Computed values

[LAK on r²SCAN geometries] amorphous In-Ga oxide (In:Ga = 2:1), In atom (bonded to 6 O; 2.77 Å from the defect) at interstitial H (charge -1; as a hydroxyl; nearest metals Ga at 2.3 Å, Ga at 2.4 Å, In at 2.6 Å, In at 2.8 Å and Ga at 3.0 Å) (remark: such values missed their lab check, which had only other elements; a learned potential made the glass; it may ionize in a larger cell; metals trap two of the electrons, and in HSE06 such forms are almost never as stable as charge +1; includes a lasting rearrangement of the glass): C_Q (e²qQ/h) of ¹¹⁵In = -211 MHz
[r²SCAN molecular dynamics] (0001) surface of α-quartz SiO2 with 9.7 geminal silanols per nm², after 6.3 OH/nm² have been substituted by F, one impact of a neutral 50 eV Ar atom, at normal incidence onto a 0 K slab, trajectory passing 0.42 Å from F at the top and 1.70 Å from H 0.1 Å lower, depths measured from the host's highest atom, positive downward, negative above (remark: the total energy wasn't well conserved; one trajectory, not a mean): kinetic energy of the substrate at t = 250.8 fs = 15.11 eV, kinetic energy of the substrate at t = 454.1 fs = 9.46 eV
[HSE06 on r²SCAN geometries] Ge (Fd-3m) with Mn on 1.56% of the Ge sites (6.8×10²⁰ cm⁻³), periodic array of neutral dopants, at the undoped r2SCAN lattice, no spin-orbit coupling, conduction band edge taken at L (remark: not checked against measurements; its carriers are neither clearly free nor bound; the valence band edge is ill-defined): mean position of the minority-spin Mn d resonance in the conduction band with respect to the valence band top = 3.10 eV, E − E_V at the bottom of the minority-spin Mn d conduction-band level = 3.10 eV, E_top of the minority-spin Mn d conduction-band level − E_VBM = 3.10 eV, electron filling of the minority-spin manganese d level within the conduction band = 0.0 %, Mn site projection of the spin-minority Mn d-derived conduction-band state = 25 %
[DD-PBE0 on HSE06 geometries] baddeleyite-type HfO2, Sr-Li pair (Sr_{Hf}–Li_{i}), charge 0, spin 1/2, about C1 symmetry, nucleus: Sr with 7 O at 2.27 to 2.52 Å, part of the defect, 4.43 Å from the atom with the most spin (remark: this charge is never the stable one; the isotropic part lacks core polarization): a_iso(⁸⁷Sr) = -9.16 MHz, axial hyperfine constant b(⁸⁷Sr) (with A∥ = a + 2b) = -2.92 MHz
[rev-vdW-DF2] Al(CH3)F2 adsorbed on Rh(100) (remark: some starts fell apart, so it may be short-lived): ΔZPE_ads = 0 eV, net charge of the adsorbed species by Bader analysis = 0.00 e, adsorption-induced work function change at a coverage of one adsorbate per 1.16 nm² = 0.12 eV, highest unscaled harmonic adsorbate frequency ω_max = 3027 cm^-1
[harmonic transition-state theory on r²SCAN+rVV10//rev-vdW-DF2] reaction Al(EtCp)(CH3)2* → Al(EtCp)(CH3)* + CH3* on Al-terminated NiAl(100) (remark: the same calculation in rev-vdW-DF2 missed its lab check on barriers; an adsorbate's ring lies on the surface, and has nearly left its metal): log10 of the forward rate coefficient in s⁻¹ at 200 °C = 7.9, log10 of the forward rate coefficient in s⁻¹ at 300 °C = 8.8, log10 of the forward rate coefficient in s⁻¹ at 400 °C = 9.5, log10 of the backward rate constant in site⁻¹ s⁻¹ at 300 °C and unit coverages = 6.8
[r2SCAN] polar orthorhombic Hf0.25Zr0.75O2 with Si substituting for 6.25% of the cations, fully relaxed, single Zr23Hf7Si2O64 SQS (remark: a more distorted form of the stress-free polar phase is lower): orientationally averaged static dielectric constant, clamped cell = 28.7, static k value along the long a-axis at fixed strain = 20.4, static dielectric tensor component ε_22 at constant strain = 31.4, static dielectric constant parallel to the polarization axis c at constant strain = 34.2
[r2SCAN] PtSi (space group Pnma, no. 62), MnP prototype, b < a < c setting, pure shear stress on (010) along [001], other strains free to relax (remark: in r2SCAN the structure is unstable, or nearly so, even before it's strained): bond length d of the most stretched Si–Si pair at a shear strain of 0% = 2.867 Å, bond length d of the most stretched Si–Si pair at a shear strain of 1.4% = 2.898 Å, bond length d of the most stretched Si–Si pair at a shear strain of 3.5% = 2.947 Å, bond length d of the most stretched Si–Si pair at a shear strain of 7% = 3.037 Å, bond length d of the most stretched Si–Si pair at a shear strain of 10.5% = 3.142 Å, bond length d of the most stretched Si–Si pair at a shear strain of 14% = 3.277 Å
[PBEsol on HSE06 geometries] 4H-SiC, P-Ti pair (PC–TiSi), 4H polytype, charge 0, spin 1/2, on the quasi-cubic site of C and the quasi-cubic site of Si, about Cs symmetry, nucleus: Ti with 4 C at 1.97 to 2.40 Å, 1 P at 2.36 Å and 1 Si at 2.63 Å, part of the defect and with the most spin (remark: transition-metal guests' couplings missed their lab check; not fully relaxed; much of the isotropic part may be the PAW potential's error; the orbital term is left out, and may be large): A_iso(⁴⁷Ti) = 17.8 MHz
[r2SCAN] oxygen interstitial (O_i) in a-In-Ga-Zn-O with In:Ga:Zn = 2:1:2, at a site where it rests at charge 0 as a peroxide ion, with O bonded to Zn at 1.99 Å, Zn at 2.05 Å, and O bonded to Ga at 2.10 Å, In at 2.24 Å, Zn at 2.25 Å, Fermi level at the conduction band minimum, against ½O2 (remark: a learned potential made the glass; not checked against measurements, and a related check on crystals missed; one site in one model): formation energy at charge -2 = -0.67 eV
[r2SCAN] P at the Σ13 (320)[001] symmetric tilt grain boundary in fcc Cu, substituting for Cu 3.4 Å from the boundary plane, one solute atom per 0.69 nm² (remark: this method missed its lab check): energy change on moving the solute from a substitutional site in bulk Cu to the segregation site = -0.44 eV
[PBEsol on HSE06 geometries] MgO, Sc-Sc pair (ScMg–ScMg), charge 0, spin 1, about D2h symmetry, nucleus: O with 5 Mg at 2.06 to 2.13 Å and 1 Sc at 2.17 Å, 2.17 Å from the atom with the most spin, mean of 4 alike: isotropic hyperfine parameter a for ¹⁷O = -3.59 MHz, anisotropic ¹⁷O hyperfine coupling constant b (A∥ = a + 2b) = -1.45 MHz, ¹⁷O quadrupolar coupling constant C_Q = -0.64 MHz, Voronoi atomic spin population ρ = 0.031 electrons
[r²SCAN+rVV10] clean Si(001)-2×1, band of the Ge-H stretch of GeH bonded to Ge and two Si (one mode per cell) at the reacting site after the step SiHCl3(g) → SiCl3* + H* (at the two atoms of one dimer (bare Ge and bare Ge)), 2.4 nm² cell (remark: the product may have lower forms): bond length averaged over the stretching bonds = 1.538 Å, longitudinal interatomic force constant (Cartesian IFC) of the bond = 15.3 eV/Å²
[r2SCAN] amorphous multicomponent oxide with In, Ga and Zn cations in a mole ratio of 3:1:2, Zn atom (bonded to 4 O; 3.92 Å from the defect) at interstitial H (charge -1; as H on metal; nearest metals In at 1.8 Å, Zn at 2.0 Å, Ga at 2.7 Å, In at 2.8 Å and Zn at 2.9 Å) (remark: not checked against measurements; a learned potential made the glass; usually not the lowest form at this charge; includes a lasting rearrangement of the glass; without the cell's charged background, about 0.2 eV higher per unit of positive charge; with the core hole its sign may differ): Zn 1s binding energy shift in the initial-state approximation, relative to the Zn mean in the pristine film = 0.08 eV, initial-state contribution to the Zn 1s binding energy shift, referenced to the same atom with no defect present = 0.05 eV
[r²SCAN+rVV10] iron adatom on molybdenum (211) (remark: this method missed its lab check on metal adatoms; the slab's magnetism may be an artefact): adatom binding energy relative to the free atom (negative = bound) = -4.592 eV
[HSE06] Ge, C-vacancy complex (CGe–VGe), at the measured lattice, charge -2, spin 1, about Cs symmetry, nucleus: Ge with 4 Ge at 2.46 to 2.51 Å, 4.92 Å from the atom with the most spin, mean of 2 alike (remark: the isotropic part lacks core polarization): isotropic component of the germanium-73 hyperfine tensor = -3.87 MHz, ⁷³Ge axial hyperfine parameter b (defined by A∥ = a + 2b) = -0.48 MHz
[ωB97M-V/SMD//B3LYP-D4] the third transition state in the aqueous cleavage of the Si-Ge bond of SiH(OH)2-GeH3 (a cluster model of SiGe) by HF with H3O⁺, 3 further explicit waters, etchant at 1 mol/L, its parts already together, associative path; at this point: 2 H transfers: IAO partial charge of the central Si = 1.75 e, IAO partial charge of the leaving germanium atom = -0.17 e
[PBE0-D3(BJ)//ωB97X-D3(BJ)] gas-phase silylation Rh(EtCp)(cod) + SiH4 → Rh(SiH3)(cod) + EtCpH, EtCpH: 1-ethylcyclopentadiene, cod: 1,5-cyclooctadiene (remark: not checked against measurements): ΔH_rxn at 298 K = 167.0 kJ mol⁻¹
[DD-r²SCAN] A-type La2O3, C replacing O (CO), total spin moment of 0 μB in the +6 charge state and 1 μB in the +5 charge state, with a metastable structure in the +6 charge state (remark: one charge is never the lowest (negative U); an unsure charge correction; such values missed their lab check): free-to-bound emission linewidth at 0 K (electron capture in charge state +6) = 0.42 eV
[rev-vdW-DF2 on r²SCAN+rVV10 geometries] amorphous Zr2Al2O7 network, reaction Zr-O + H2 → Zr-H + H-O of one molecule with one Zr-O bond, one Zr–O bond (2.12 Å, chosen for a low saddle-point energy), Zr under attack 6-fold coordinated by O, leaving O shared by 2 Al and 1 Zr at 108° and 130° to the bond (remark: the same calculation in r2SCAN+rVV10 missed its lab check on reaction energies; a learned potential made the glass; other bonds change too; the search is unsure in glasses with a metal; the attacked bond doesn't fully break): Δ_rE relative to the infinitely separated molecule and glass, negative if exoergic = 1.13 eV
[rev-vdW-DF2] Cu(hfac)(cod) adsorbed on Al-terminated θ-CuAl2(001) precovered with 21.9 Cu per nm², 1.83 nm² cell, cod: 1,5-cyclooctadiene, hfac: hexafluoroacetylacetonate (remark: this method missed its lab check on clean surfaces; the surface itself rearranges; the layer rearranges into a lower form than its reference; an adsorbed state may be short-lived; it may split as it lands; the layer is metastable): adsorbate binding energy (negative = attractive) = -2.08 eV
[r2SCAN] amorphous In-Ga oxide (In:Ga = 1:2), O atom (bonded to 2 In and 2 Ga; 3.42 Å from the defect) at interstitial H (charge -1; as a hydroxyl; nearest metals Ga at 2.3 Å, Ga at 2.5 Å, In at 2.5 Å, Ga at 2.9 Å and In at 3.0 Å) (remark: such values missed their lab check; a learned potential made the glass; metals trap two of the electrons, and in HSE06 such forms are almost never as stable as charge +1; includes a lasting rearrangement of the glass): C_Q(¹⁷O) = 1.63 MHz, quadrupolar asymmetry parameter η_Q = 0.21
[HSE06 on r²SCAN geometries] additional tantalum atom in the amorphous InGaZnO4 matrix, in charge state +5, mean value across supercells (remark: not checked against measurements; a learned potential made the glass; a saddle is unconfirmed; a lower path may be missing): activation barrier for moving 10 Å from the ground-state site = 5.96 eV
[harmonic transition-state theory on r²SCAN+rVV10//rev-vdW-DF2] the reaction HCOOH* → COOH* + H* on Ru(10-15) precovered with 1.2 dmbd per nm², 1.69 nm² cell, dmbd: 2,3-dimethylbutadiene (remark: the same calculation in rev-vdW-DF2 missed its lab check on clean surfaces' barriers; any barrier to entering the layer is left out): log10 of the reactive sticking probability at 300 °C, assuming no blocking by the layer = 0.0
[r2SCAN] amorphous In-Ga-Zn oxide (In:Ga:Zn = 5:1:3), O atom (bonded to 4 In; 3.09 Å from the defect) at an O vacancy holding two H (charge +2; as one H on metal and a hydroxyl; the missing O was bonded to 2 In and 2 Zn; nearest metals In at 1.9 Å, Zn at 2.1 Å, Zn at 2.2 Å, In at 2.6 Å and Zn at 3.7 Å) (remark: such values missed their lab check; a learned potential made the glass): C_Q(¹⁷O) = 2.10 MHz, quadrupolar asymmetry parameter η_Q = 0.89
[ωB97M-V/C-PCM//B3LYP-D4] oxidation of the Si-C linkage of SiF3-CH2SiH3 (a SiC or SiCO cluster model) by H2SO5 in aqueous solution, 3 more explicit waters, c(etchant) = 1 mol/L, etchant preassembled, oxidation in multiple steps (remark: this method missed its lab check; in ωB97M-V/SMD it lies below a neighboring minimum, so is no barrier from that side): activation free energy ΔG‡ from the isolated reactants to TS1 at 25 °C (H transfer with formation of the Si-O bond) = 75.4 kJ mol⁻¹
[r²SCAN on HSE06 geometries] zincblende Si0.5Ge0.5, Mn replacing Si (MnSi), an ordered alloy, charge -2, spin 5/2, about Td symmetry, nucleus: Si with 4 Ge at 2.37 to 2.41 Å, 3.94 Å from the atom with the most spin, mean of 12 alike (remark: a mean over unlike nuclei or directions; the isotropic part lacks core polarization): ²⁹Si isotropic hf coupling (A_xx + A_yy + A_zz)/3 = -6.00 MHz, ²⁹Si anisotropic hyperfine parameter b (with A∥ = a + 2b) = -0.41 MHz
[rev-vdW-DF2] Al(CH3)2Cl2* + NiCl* -> Al(CH3)Cl2* + Ni(CH3)Cl* on Al-terminated Ni2Al3 (10-11) (remark: this method missed its lab check; the saddle is only one stage's, and another may be higher; DFT didn't follow the whole path): barrier height from the separately adsorbed reactants = 0.34 eV
[r2SCAN] one additional He atom incorporated in an amorphous Ru50Ta50 matrix, in one cell, at the most stable site, with nearby atoms Ta 1.89, Ta 2.22, Ru 2.37 Å away (remark: a learned potential made the glass): lowest of the three local vibrational mode (LVM) frequencies of He in the frozen host = 400 cm^-1, frequency of the second-lowest of the three helium vibrational modes with the host held fixed = 420 cm^-1, vibrational frequency ν_max of He (highest of 3 modes, fixed host) = 754 cm^-1
[LAK on r²SCAN geometries] InN (P63mc) with Ge on 1.39% of the In sites (4.5×10²⁰ cm⁻³), periodic array of neutral dopants, at the undoped r2SCAN lattice, no spin-orbit coupling (remark: not checked against measurements): height of the Fermi level above the conduction band bottom = 1.180 eV
[rev-vdW-DF2] W substituting for one Si atom at a depth of 0.5 Å in Si/Ti-terminated C54-TiSi2(131), indexed with a < b < c: signed vertical distance of W above the clean slab's top atoms = -0.54 Å, deviation of the tungsten atom from the regular lattice position = 0.34 Å, shortest d(W–Si) = 2.47 Å, shortest d(W–Ti) = 2.57 Å, net Bader charge of W = -0.16 e, largest atomic displacement in the host lattice = 0.25 Å
[ωB97X-D3(BJ)] TS(MoBr4 + CH4 → MoH(CH3)Br4, gas-phase oxidative addition), singlet pathway: modulus of the imaginary frequency ω‡ = 371 cm^-1, Hirshfeld group charge Q of the atoms originating from the first reactant = 0.05 e